Calculated properties

[r2SCAN+U] Rb2Co4O7 (C2): ρ = 4.24 g/cm3, energy relative to the most stable decomposition products = 80 meV per atom
[r2SCAN meta-GGA] UPtGe (R3m): ρ = 12.42 g/cm3, energy relative to the most stable decomposition products = 185 meV per atom, energy of cohesion = 5.69 eV atom⁻¹, D(E_F) = 0.77 per eV per atom